{"formula": "threefold-coordinated Si (three Si neighbours) with added SH, close to the interface of Si2N2O on Si(001)", "case": "d_int = 1.0 Å (in Si, from interface #2)", "xc": "r2SCAN", "remark": "one site in one model; its depth differs with its charge; this method missed its lab check", "S–H bond length in charge state 0 [Å]": 1.338, "ωe of the S-H stretch, charge state 0 [cm⁻¹]": 2690, "S-H stretching-mode wavenumber including anharmonicity, charge state 0 [cm⁻¹]": 2590, "harmonic S–deuterium stretch wavenumber, q = 0 [cm⁻¹]": 1931, "anharmonic fundamental S–²H stretch wavenumber, charge state 0 [cm⁻¹]": 1880}